Relaxed structures from a DFT study of H2O2 adsorbed on Rh(111) precovered with 1.9 (Cp) per nm²

They can include metastable forms and reference structures, such as a clean host or a free molecule. Learned potentials proposed many of the starting structures, and made any amorphous part.

A slab (C15H17O2Rh100), relaxed in rev-vdW-DF2 with the first 50 atoms held:
134
Lattice="13.4753 0 0 -6.7377 11.67 0 0 0 22.5" pbc="T T F"
Rh 0 1.556 6
Rh 2.695 1.556 6
Rh 5.39 1.556 6
Rh 8.085 1.556 6
Rh 10.78 1.556 6
Rh -1.347 3.89 6
Rh 1.348 3.89 6
Rh 4.043 3.89 6
Rh 6.738 3.89 6
Rh 9.433 3.89 6
Rh -2.695 6.224 6
Rh 0 6.224 6
Rh 2.695 6.224 6
Rh 5.39 6.224 6
Rh 8.085 6.224 6
Rh -4.043 8.558 6
Rh -1.347 8.558 6
Rh 1.348 8.558 6
Rh 4.043 8.558 6
Rh 6.738 8.558 6
Rh -5.39 10.892 6
Rh -2.695 10.892 6
Rh 0 10.892 6
Rh 2.695 10.892 6
Rh 5.39 10.892 6
Rh 1.348 0.778 8.2
Rh 4.043 0.778 8.2
Rh 6.738 0.778 8.2
Rh 9.433 0.778 8.2
Rh 12.128 0.778 8.2
Rh 0 3.112 8.2
Rh 2.695 3.112 8.2
Rh 5.39 3.112 8.2
Rh 8.085 3.112 8.2
Rh 10.78 3.112 8.2
Rh -1.347 5.446 8.2
Rh 1.348 5.446 8.2
Rh 4.043 5.446 8.2
Rh 6.738 5.446 8.2
Rh 9.433 5.446 8.2
Rh -2.695 7.78 8.2
Rh 0 7.78 8.2
Rh 2.695 7.78 8.2
Rh 5.39 7.78 8.2
Rh 8.085 7.78 8.2
Rh -4.043 10.114 8.2
Rh -1.347 10.114 8.2
Rh 1.348 10.114 8.2
Rh 4.043 10.114 8.2
Rh 6.738 10.114 8.2
Rh 8.08 4.675 10.348
Rh 2.683 0.003 10.382
Rh 8.088 -0.001 10.373
Rh 1.352 2.343 10.36
Rh 4.049 2.342 10.381
Rh 6.748 2.327 10.37
Rh 9.419 2.325 10.374
Rh 12.125 2.33 10.369
Rh -2.693 4.663 10.368
Rh 0.007 4.663 10.376
Rh 2.699 4.667 10.37
Rh 5.379 4.662 10.377
Rh -4.046 7.013 10.361
Rh -1.34 7.002 10.358
Rh 1.362 7.004 10.375
Rh 4.03 6.997 10.374
Rh 6.726 7.014 10.382
Rh -2.702 9.337 10.361
Rh 0.001 9.343 10.367
Rh 2.701 9.348 10.375
Rh 5.4 9.327 10.373
Rh 8.083 9.338 10.373
Rh -6.725 11.662 10.373
Rh -1.346 11.665 10.366
Rh 4.038 11.658 10.379
Rh 2.695 1.543 12.512
Rh 0.001 1.561 12.518
Rh 5.383 1.567 12.506
Rh 10.801 1.57 12.505
Rh 6.756 3.894 12.514
Rh 9.42 3.908 12.522
Rh -2.697 6.229 12.522
Rh 5.403 6.231 12.511
Rh 8.086 6.195 12.511
Rh -0.025 6.251 12.507
Rh 1.346 8.544 12.509
Rh -1.354 8.553 12.521
Rh 4.041 8.56 12.514
Rh -2.674 10.901 12.51
Rh 5.381 10.9 12.507
Rh -1.346 3.901 12.564
Rh 1.344 3.88 12.588
Rh -4.028 8.546 12.591
Rh -0.019 10.88 12.604
Rh 8.087 1.573 12.707
Rh 4.054 3.883 12.7
Rh 2.687 6.237 12.7
Rh 6.731 8.545 12.704
Rh -5.383 10.909 12.705
Rh 2.704 10.883 12.704
C 1.818 4.135 14.637
C -4.509 8.82 14.634
C 0.461 11.156 14.64
C 7.382 0.951 14.706
C 8.786 1.25 14.746
H 12.066 2.105 14.653
C 3.186 3.581 14.701
C 4.133 4.662 14.736
C 1.972 5.602 14.697
C 3.371 5.929 14.736
C 7.603 8.252 14.699
C 6.647 9.325 14.74
C -4.678 10.287 14.698
C -6.08 10.6 14.742
C 1.819 10.575 14.7
C 2.785 11.638 14.742
O -1.466 4.023 14.81
H -2.428 4.261 14.817
H 6.604 1.62 15.077
H 3.39 2.575 15.072
H 5.143 4.589 15.141
H 1.174 6.253 15.06
H 7.411 7.243 15.07
H 2.003 9.564 15.068
H -3.891 10.948 15.066
H 9.217 2.16 15.164
H 0.998 3.646 15.174
H 3.781 6.852 15.151
H -3.687 8.338 15.176
H 5.639 9.241 15.15
H -0.362 10.679 15.185
H -6.493 11.521 15.157
H 3.789 11.547 15.159
O -1.478 2.672 15.48

A slab (C15H17O2Rh100), relaxed in rev-vdW-DF2 with the first 50 atoms held:
134
Lattice="13.4753 0 0 -6.7377 11.67 0 0 0 22.5" pbc="T T F"
Rh 0 1.556 6
Rh 2.695 1.556 6
Rh 5.39 1.556 6
Rh 8.085 1.556 6
Rh 10.78 1.556 6
Rh -1.347 3.89 6
Rh 1.348 3.89 6
Rh 4.043 3.89 6
Rh 6.738 3.89 6
Rh 9.433 3.89 6
Rh -2.695 6.224 6
Rh 0 6.224 6
Rh 2.695 6.224 6
Rh 5.39 6.224 6
Rh 8.085 6.224 6
Rh -4.043 8.558 6
Rh -1.347 8.558 6
Rh 1.348 8.558 6
Rh 4.043 8.558 6
Rh 6.738 8.558 6
Rh -5.39 10.892 6
Rh -2.695 10.892 6
Rh 0 10.892 6
Rh 2.695 10.892 6
Rh 5.39 10.892 6
Rh 1.348 0.778 8.2
Rh 4.043 0.778 8.2
Rh 6.738 0.778 8.2
Rh 9.433 0.778 8.2
Rh 12.128 0.778 8.2
Rh 0 3.112 8.2
Rh 2.695 3.112 8.2
Rh 5.39 3.112 8.2
Rh 8.085 3.112 8.2
Rh 10.78 3.112 8.2
Rh -1.347 5.446 8.2
Rh 1.348 5.446 8.2
Rh 4.043 5.446 8.2
Rh 6.738 5.446 8.2
Rh 9.433 5.446 8.2
Rh -2.695 7.78 8.2
Rh 0 7.78 8.2
Rh 2.695 7.78 8.2
Rh 5.39 7.78 8.2
Rh 8.085 7.78 8.2
Rh -4.043 10.114 8.2
Rh -1.347 10.114 8.2
Rh 1.348 10.114 8.2
Rh 4.043 10.114 8.2
Rh 6.738 10.114 8.2
Rh -2.7 4.677 10.348
Rh 5.381 0.002 10.38
Rh 10.779 0 10.374
Rh 1.345 2.33 10.363
Rh 4.045 2.349 10.369
Rh 6.741 2.34 10.38
Rh 9.443 2.326 10.367
Rh 12.114 2.326 10.374
Rh 0.003 4.664 10.366
Rh 2.703 4.656 10.386
Rh 5.393 4.666 10.371
Rh 8.075 4.659 10.38
Rh -1.348 7.018 10.372
Rh 1.355 7.001 10.356
Rh 4.051 7.003 10.364
Rh 6.733 6.999 10.365
Rh 9.426 7.009 10.37
Rh -5.384 9.332 10.366
Rh -2.695 9.337 10.373
Rh -0.013 9.332 10.367
Rh 2.692 9.349 10.378
Rh 5.391 9.343 10.367
Rh -4.027 11.665 10.374
Rh 1.352 11.661 10.376
Rh 6.736 11.661 10.367
Rh 5.386 1.544 12.506
Rh 0.014 1.566 12.505
Rh 2.686 1.556 12.517
Rh 8.078 1.564 12.501
Rh -1.359 3.903 12.525
Rh 9.451 3.899 12.514
Rh -2.691 6.194 12.512
Rh 0.002 6.222 12.521
Rh 2.672 6.242 12.508
Rh 8.106 6.235 12.514
Rh 1.343 8.538 12.516
Rh 4.04 8.534 12.51
Rh 6.738 8.56 12.52
Rh -5.409 10.903 12.513
Rh 0.011 10.895 12.502
Rh 1.343 3.894 12.565
Rh 5.395 6.246 12.602
Rh -4.06 8.547 12.607
Rh 5.404 10.885 12.603
Rh 10.79 1.572 12.707
Rh 4.039 3.89 12.689
Rh 6.757 3.89 12.7
Rh -1.342 8.541 12.695
Rh -2.704 10.908 12.706
Rh 2.683 10.874 12.697
H 1.303 2.018 14.63
C 5.416 5.681 14.639
C -3.56 8.833 14.643
C 4.897 11.16 14.641
C 11.452 0.956 14.712
C 10.046 1.253 14.739
C 4.647 3.437 14.733
C 6.125 3.417 14.734
C 4.226 4.811 14.696
C 6.586 4.779 14.7
C -2.2 8.256 14.7
C -1.236 9.321 14.731
C -3.381 10.299 14.705
C -1.975 10.601 14.734
C 3.539 10.578 14.695
C 2.572 11.642 14.73
O 1.128 3.925 14.845
H 0.149 4.075 14.783
H 12.227 1.617 15.102
H 9.619 2.172 15.144
H 4.043 2.628 15.146
H 6.697 2.582 15.141
H 7.558 5.107 15.074
H 3.256 5.155 15.057
H -2.009 7.247 15.069
H -0.226 9.226 15.133
H 3.352 9.567 15.064
H -4.158 10.965 15.084
H -1.55 11.519 15.143
H 1.563 11.548 15.134
H 5.428 6.632 15.183
H -4.38 8.358 15.192
H 5.717 10.686 15.193
O 1.196 2.567 15.468

A slab (C15H17O2Rh100), relaxed in rev-vdW-DF2 with the first 50 atoms held:
134
Lattice="13.4753 0 0 -6.7377 11.67 0 0 0 22.5" pbc="T T F"
Rh 0 1.556 6
Rh 2.695 1.556 6
Rh 5.39 1.556 6
Rh 8.085 1.556 6
Rh 10.78 1.556 6
Rh -1.347 3.89 6
Rh 1.348 3.89 6
Rh 4.043 3.89 6
Rh 6.738 3.89 6
Rh 9.433 3.89 6
Rh -2.695 6.224 6
Rh 0 6.224 6
Rh 2.695 6.224 6
Rh 5.39 6.224 6
Rh 8.085 6.224 6
Rh -4.043 8.558 6
Rh -1.347 8.558 6
Rh 1.348 8.558 6
Rh 4.043 8.558 6
Rh 6.738 8.558 6
Rh -5.39 10.892 6
Rh -2.695 10.892 6
Rh 0 10.892 6
Rh 2.695 10.892 6
Rh 5.39 10.892 6
Rh 1.348 0.778 8.2
Rh 4.043 0.778 8.2
Rh 6.738 0.778 8.2
Rh 9.433 0.778 8.2
Rh 12.128 0.778 8.2
Rh 0 3.112 8.2
Rh 2.695 3.112 8.2
Rh 5.39 3.112 8.2
Rh 8.085 3.112 8.2
Rh 10.78 3.112 8.2
Rh -1.347 5.446 8.2
Rh 1.348 5.446 8.2
Rh 4.043 5.446 8.2
Rh 6.738 5.446 8.2
Rh 9.433 5.446 8.2
Rh -2.695 7.78 8.2
Rh 0 7.78 8.2
Rh 2.695 7.78 8.2
Rh 5.39 7.78 8.2
Rh 8.085 7.78 8.2
Rh -4.043 10.114 8.2
Rh -1.347 10.114 8.2
Rh 1.348 10.114 8.2
Rh 4.043 10.114 8.2
Rh 6.738 10.114 8.2
Rh 5.382 0.004 10.376
Rh 10.778 -0.001 10.372
Rh 1.342 2.327 10.354
Rh 4.044 2.347 10.366
Rh 6.742 2.341 10.38
Rh 9.443 2.33 10.378
Rh 12.109 2.322 10.379
Rh -2.699 4.672 10.36
Rh 0.001 4.669 10.35
Rh 2.709 4.66 10.37
Rh 5.394 4.666 10.373
Rh 8.077 4.657 10.39
Rh -1.346 7.022 10.369
Rh 1.355 7.001 10.356
Rh 4.053 7.003 10.368
Rh 6.731 7 10.361
Rh 9.424 7.008 10.37
Rh -5.383 9.33 10.367
Rh -2.695 9.337 10.375
Rh -0.01 9.334 10.364
Rh 2.692 9.346 10.375
Rh 5.392 9.341 10.368
Rh -4.028 11.665 10.374
Rh 1.353 11.661 10.378
Rh 6.735 11.661 10.37
Rh 5.385 1.549 12.502
Rh 0.019 1.577 12.513
Rh 2.674 1.565 12.514
Rh 8.074 1.563 12.504
Rh -1.338 3.902 12.528
Rh 1.328 3.886 12.519
Rh 9.443 3.897 12.543
Rh -2.682 6.21 12.499
Rh 0.004 6.213 12.523
Rh 2.663 6.23 12.508
Rh 8.1 6.239 12.516
Rh 1.342 8.534 12.512
Rh 4.039 8.528 12.512
Rh 6.741 8.554 12.521
Rh -5.408 10.903 12.51
Rh 0.011 10.896 12.501
Rh 5.387 6.24 12.61
Rh -4.055 8.548 12.63
Rh 5.407 10.882 12.591
Rh 10.79 1.56 12.715
Rh 4.013 3.889 12.686
Rh 6.743 3.89 12.704
Rh -1.337 8.547 12.697
Rh -2.707 10.917 12.689
Rh 2.684 10.865 12.686
C 5.351 5.651 14.645
H 9.451 6.028 14.576
C 4.917 11.117 14.633
C 11.449 0.909 14.713
C 10.039 1.184 14.748
C 4.598 3.4 14.723
C 6.076 3.393 14.732
H 10.805 4.272 14.726
C 4.165 4.771 14.692
C 6.526 4.757 14.716
C -2.139 8.323 14.717
C -3.514 8.871 14.657
C -1.201 9.409 14.721
C -3.365 10.341 14.698
C 3.568 10.514 14.679
C -1.965 10.673 14.715
C 2.586 11.563 14.73
H 3.395 9.496 15.032
H 12.214 1.583 15.101
H 4.003 2.576 15.119
H 6.655 2.563 15.141
O 9.9 4.253 15.147
H 3.194 5.113 15.055
H 7.482 5.084 15.123
H -1.93 7.33 15.117
H -0.185 9.338 15.113
H -4.155 10.997 15.069
H 1.58 11.452 15.139
H -1.555 11.604 15.111
H 9.596 2.086 15.17
H 5.353 6.599 15.195
H -4.315 8.397 15.236
H 5.744 10.647 15.176
O 9.689 5.66 15.486

A slab (C15H17O2Rh100), relaxed in rev-vdW-DF2 with the first 50 atoms held:
134
Lattice="13.4753 0 0 -6.7377 11.67 0 0 0 22.5" pbc="T T F"
Rh 0 1.556 6
Rh 2.695 1.556 6
Rh 5.39 1.556 6
Rh 8.085 1.556 6
Rh 10.78 1.556 6
Rh -1.347 3.89 6
Rh 1.348 3.89 6
Rh 4.043 3.89 6
Rh 6.738 3.89 6
Rh 9.433 3.89 6
Rh -2.695 6.224 6
Rh 0 6.224 6
Rh 2.695 6.224 6
Rh 5.39 6.224 6
Rh 8.085 6.224 6
Rh -4.043 8.558 6
Rh -1.347 8.558 6
Rh 1.348 8.558 6
Rh 4.043 8.558 6
Rh 6.738 8.558 6
Rh -5.39 10.892 6
Rh -2.695 10.892 6
Rh 0 10.892 6
Rh 2.695 10.892 6
Rh 5.39 10.892 6
Rh 1.348 0.778 8.2
Rh 4.043 0.778 8.2
Rh 6.738 0.778 8.2
Rh 9.433 0.778 8.2
Rh 12.128 0.778 8.2
Rh 0 3.112 8.2
Rh 2.695 3.112 8.2
Rh 5.39 3.112 8.2
Rh 8.085 3.112 8.2
Rh 10.78 3.112 8.2
Rh -1.347 5.446 8.2
Rh 1.348 5.446 8.2
Rh 4.043 5.446 8.2
Rh 6.738 5.446 8.2
Rh 9.433 5.446 8.2
Rh -2.695 7.78 8.2
Rh 0 7.78 8.2
Rh 2.695 7.78 8.2
Rh 5.39 7.78 8.2
Rh 8.085 7.78 8.2
Rh -4.043 10.114 8.2
Rh -1.347 10.114 8.2
Rh 1.348 10.114 8.2
Rh 4.043 10.114 8.2
Rh 6.738 10.114 8.2
Rh 5.386 0.001 10.369
Rh 8.083 0.012 10.371
Rh -1.348 2.336 10.366
Rh 1.353 2.341 10.356
Rh 4.052 2.329 10.364
Rh 6.739 2.335 10.373
Rh 9.417 2.328 10.371
Rh -0.003 4.675 10.381
Rh 2.703 4.678 10.378
Rh 5.404 4.666 10.374
Rh 8.069 4.672 10.375
Rh 10.775 4.666 10.367
Rh -4.044 7.014 10.377
Rh -1.338 7.001 10.361
Rh 1.349 7.001 10.371
Rh 4.031 6.995 10.374
Rh 6.734 7.013 10.374
Rh -5.388 9.333 10.373
Rh -2.699 9.326 10.383
Rh 0.013 9.337 10.377
Rh 2.683 9.329 10.376
Rh 5.396 9.319 10.38
Rh -6.728 11.66 10.36
Rh -4.045 11.663 10.362
Rh 4.046 11.661 10.352
Rh 10.786 1.54 12.513
Rh 0.003 1.554 12.521
Rh 2.69 1.554 12.522
Rh 1.354 3.854 12.509
Rh 4.029 3.894 12.507
Rh 9.448 3.905 12.505
Rh -2.689 6.221 12.516
Rh 5.389 6.223 12.512
Rh 8.083 6.212 12.508
Rh -1.359 8.565 12.51
Rh 4.055 8.569 12.508
Rh -2.679 10.907 12.512
Rh 0.005 10.879 12.509
Rh 2.706 10.908 12.517
Rh 5.368 10.911 12.511
Rh 5.37 1.546 12.605
Rh -1.343 3.886 12.569
Rh -0.01 6.224 12.595
Rh -5.392 10.915 12.6
Rh 8.096 1.547 12.702
Rh 6.734 3.904 12.708
Rh 2.703 6.21 12.697
Rh -4.027 8.557 12.7
Rh 1.349 8.575 12.705
Rh 6.722 8.56 12.704
C 5.851 1.826 14.642
C 0.475 6.503 14.64
C -5.387 10.351 14.64
C 7.208 1.244 14.704
H 12.029 2.024 14.696
C 8.177 2.303 14.746
C 6.035 3.291 14.704
C 7.442 3.587 14.743
H 10.903 4.122 14.709
C 1.829 5.916 14.698
C 2.801 6.975 14.732
C 0.663 7.967 14.704
C -4.648 8.095 14.736
C 7.349 8.096 14.736
C 2.07 8.261 14.735
C -4.207 9.462 14.7
C 6.908 9.463 14.702
O -1.606 3.935 14.85
H 7.393 0.233 15.071
H 5.257 3.959 15.077
H 2.006 4.904 15.066
H 3.808 6.879 15.14
H -4.063 7.268 15.141
H 6.767 7.268 15.146
H -0.112 8.638 15.077
H 2.504 9.176 15.14
H -3.239 9.804 15.071
H 5.941 9.808 15.074
H 5.025 1.356 15.187
H 9.182 2.2 15.161
H 7.869 4.502 15.157
H -0.348 6.022 15.178
H -5.387 11.303 15.183
O 11.839 2.595 15.498
